Computed values

* Ba3 Fe1 O4 [No. 167], neutral missing O atom (next to 1 Fe), 32-atom supercell, elemental reference states: DFT (PBEsol) formation energy E_f 4.8 eV
* Ba2Ag3ZnAl4 [P-4m2], neutral Ba interstitial, 30-atom cell: r2SCAN meta-GGA electronic DOS in a window of about ±0.4 eV centered on the Fermi energy 0.474 states/eV per atom
* (110) Mo4 Rh5 Zn1 surface [No. 123], d_slab = 7.7 Å: HSEsol (remark: doubtful: it includes the strain energy of another functional's geometry) γ_surf 3.1 J m⁻²
* Hf2ZrSiC4 [P3m1], Al substituting for Si, 1 in 4: DFT (PBEsol) (remark: doubtful) substitution energy 0.4 eV
* As5 Ga3 In3 P1 [No. 6], neutral missing As atom (site 2 of 5), 24-atom supercell, elemental reference states: PET-OMat-S (machine-learned potential) formation energy E_f 2.6 eV
* Al5 Au5 Sr2 [No. 47]: r2SCAN meta-GGA lattice parameter a 4.343 Å, lattice parameter b 5.562 Å, lattice parameter c 9.957 Å
* La2 N2 Zn1 [No. 139], Ga incorporated on the Zn sublattice, site fraction 1/5: PET-OMAD-S (machine-learned potential) substitution energy -0.6 eV
* In3 S4 [No. 141], Bi incorporated on the In sublattice (4-fold site), site fraction 1/12: r2SCAN+rVV10 substitution energy 1.1 eV
* ZnO [F-43m], Ru substituting for Zn, 1 in 16: HSE06 hybrid DFT (remark: doubtful: the moment doesn't fit the electron count, so bands are partly filled on this k-mesh) calculated max. energy gap near EF 1.325 eV, calculated highest occupied to lowest unoccupied eigenvalue gap 0.000 eV, net spin magnetic moment per cell 4.25 Bohr magnetons, maximum local spin moment 3.269 Bohr magnetons; vs measured: undoped ZnO (zinc blende, F-43m): band gap 3.27 eV
* Se5 Sn1 [No. 12], two-dimensional structure, 4-layer: r2SCAN+D3(BJ) cleaving energy 0.4 J m⁻²
* Co3 Fe2 Mn1 [No. 65]: r2SCAN meta-GGA average volume per atom 12 Å³ per atom
* CaLaCo4As4 [P4/mmm]: r2SCAN meta-GGA (remark: doubtful) c44 64.90 GPa, VRH Poisson's ratio 0.268, isotropic aggregate VP 4.849 km s⁻¹, S-wave velocity of the polycrystalline material 2.729 km s⁻¹, θD from the mean sound velocity 353.2 K
* B1 C1 Pd6 [No. 149]: WC (remark: doubtful: it includes the strain energy of another functional's geometry) energy of mixing ΔE_mix (reference states: Pd3B and Pd3C, both in space group P6322) -1.456 meV atom⁻¹
* wurtzite ZnS [No. 186], Zr incorporated on the Zn sublattice, site fraction 1/18: r2SCAN meta-GGA substitution energy 1.0 eV
* (001) Ga1 Sb1 surface [No. 136], d_slab = 4.3 Å: HSE06 hybrid DFT calculated band gap 1.9 eV; vs measured: bulk Ga1 Sb1 (zincblende, F-43m): band gap 0.75 eV (300 K, direct)
* Cr1 N4 Ta1 W2 [No. 1], neutral missing W atom (site 1 of 2), simulation box of 32 atoms: r2SCAN meta-GGA electronic DOS in a window of about ±0.4 eV centered on the Fermi energy 0.315 states/eV per atom, spin polarization near EF -7.02 %, net spin magnetic moment per cell 0.420 Bohr magnetons, maximum local spin moment 2.516 Bohr magnetons
* (11-20) Br2 Ca1 Hg1 surface [No. 166], d_slab = 10.4 Å: HSE06 hybrid DFT (remark: doubtful: the result may owe much to the strain of another method's geometry) conduction band minimum below the vacuum level 2.2 eV
* Al1 Hf1 Pt5 [No. 123], Pd incorporated on the Pt sublattice (11-fold site), site fraction 1/20: HSE06 hybrid DFT electronic DOS in a window of about ±0.4 eV centered on the Fermi energy 0.239 states/eV per atom
* Cu6 Pd1 Rh1 [No. 123], neutral missing Pd atom, 32-atom supercell, elemental reference states: SG4 (remark: doubtful: it includes the strain energy of another functional's geometry) formation energy E_f 2.0 eV
* (010) Mg2 S4 Se1 Zn3 surface [No. 44], d_slab = 7.8 Å: HSE06 hybrid DFT γ_surf 0.5 J m⁻²
* (001) K1 Na1 O2 Zn1 surface [No. 15], d_slab = 8.9 Å: r2SCAN meta-GGA ionisation energy 3.8 eV
* (11-20) As1 Cu1 Ge1 S1 surface [No. 160], d_slab = 3.8 Å: HSE12s (remark: doubtful: it includes the strain energy of another functional's geometry) γ_surf 0.5 J m⁻²
* Al1 Co5 Ni6 [No. 71]: r2SCAN meta-GGA net magnetic moment μ 1.0 μ_B/atom
* Al1 C2 Hf4 Se1 [No. 187], Br incorporated on the Se sublattice, site fraction 1/4: DFT (PBEsol) electronic DOS in a window of about ±0.4 eV centered on the Fermi energy 0.254 states/eV per atom